Computed values

S2Si (P2_1/c) was studied in phonons at Γ and the response to a field (r2SCAN+rVV10), where its relative permittivity ε_r (static, AMSET input) equals 5.7 and its effective polar phonon frequency in energy units equals 58 meV.
Within r2SCAN+rVV10, TiP-type AsHf is found to have a shear elastic modulus of 74 GPa and an E-modulus of 188 GPa.
Within DFT (r2SCAN), Al3Pd4Zn (R3) is found to have a net spin moment of 0.00 Bohr magnetons per atom.
HfZrC2 (P4/mmm) was studied in Ziman's formula (on r2SCAN's electron-phonon coupling, with PBEsol's spin-orbit correction), where its temperature coefficient of the phonon-limited resistivity at 300 K (r2SCAN, with any spin-orbit correction) equals 0.508 % per K.